First-principles data

Formula & Symmetry & Theory & Remark & Bulk over shear modulus & Longitudinal sound speed [km/s] & Transverse sound speed [km/s] & Mean sound speed [km/s] & Debye temperature [K] & Minimum lattice thermal conductivity [W/(m K)] \\
\hline
tetragonal Ti$_{2}$CoIr & P4/mmm & r2SCAN & metallic, and in good metals electrons carry most of the heat & 2.27 & 5.64 & 2.97 & 3.32 & 408 & 1.1 \\
Mg8B5N10I & Imma & r2SCAN & - & 2.99 & 6.95 & 3.34 & 3.76 & 456 & 1.3 \\
monoclinic HfSnS$_{4}$ & P2/m & r2SCAN+rVV10 & - & 1.61 & 3.57 & 2.08 & 2.31 & 242 & 0.53 \\
trigonal Mg$_{7}$PtGe$_{2}$ & P3m1 & r2SCAN & metallic, and in good metals electrons carry most of the heat & 1.73 & 5.08 & 2.90 & 3.22 & 352 & 0.81 \\